Simulation summary

r2SCAN meta-GGA gives CoCuLaSi₂ (I-4m2) a ΔE_f of -0.59 eV per atom. r²SCAN+U+rVV10 predicts that Au₂CuF₈ (P-1) has a ΔE_f of -1.36 eV per atom. r2SCAN meta-GGA gives CoGeHf (Pnma) a ΔE_f of -0.63 eV per atom. r2SCAN meta-GGA predicts that BaRhAg2In4 (R-3m) has a ΔE_f of -0.33 eV per atom. r2SCAN meta-GGA predicts that Ni₇P₄Sc₃ (C2/m) has a ΔE_f of -0.99 eV per atom. r2SCAN meta-GGA predicts that Al₁₂La (I4/mmm) has a ΔE_f of -0.12 eV per atom. r²SCAN+U predicts that CrLi₂Mn₂O₆ (P2₁) has a ΔE_f of -2.14 eV per atom. r2SCAN meta-GGA gives Cu₃Na₃P₂ (R-3m) a ΔE_f of -0.41 eV per atom. r2SCAN meta-GGA gives AlCu₈ (I4/mmm) a ΔE_f of -0.09 eV per atom. r2SCAN meta-GGA predicts that Al₅Pt₂Sr (Immm) has a ΔE_f of -0.88 eV per atom. r²SCAN+rVV10 gives Na3Ho2ScTe6 (C2/m) a ΔE_f of -1.51 eV per atom. r²SCAN+U predicts that Cs₂F₁₂InNi₃ (R-3m) has a ΔE_f of -2.56 eV per atom. r²SCAN+rVV10 gives AuLaSTe (Pbcm) a ΔE_f of -1.43 eV per atom. r2SCAN meta-GGA predicts that AuBPd₄ (C2/c) has a ΔE_f of -0.23 eV per atom. r²SCAN+rVV10 predicts that KNp₃S₈Tl₂ (R3m) has a ΔE_f of -1.37 eV per atom. r²SCAN+rVV10 gives PbRb₂Te₄U (P2/m) a ΔE_f of -1.05 eV per atom. r2SCAN meta-GGA predicts that Sr8CaCu4Re3O24 (Pm-3m) has a ΔE_f of -2.26 eV per atom. r2SCAN meta-GGA predicts that In₄NiPd (I4/mcm) has a ΔE_f of -0.28 eV per atom. r²SCAN+rVV10 gives Rb2HgCl4 (P21/m) a ΔE_f of -1.68 eV per atom. r2SCAN meta-GGA gives BaBiO₆SrY (F-43m) a ΔE_f of -2.62 eV per atom. r2SCAN meta-GGA predicts that Ag₂CuMg (I4/mmm) has a ΔE_f of -0.05 eV per atom. r2SCAN meta-GGA predicts that YCm₃(PO₄)₄ (Cm) has a ΔE_f of -3.18 eV per atom. r2SCAN meta-GGA gives Cu₃Zr₄ (I4/mmm) a ΔE_f of -0.12 eV per atom. r²SCAN+rVV10 gives CaPd₃Sb₄Sr₂ (P-4m2) a ΔE_f of -0.86 eV per atom.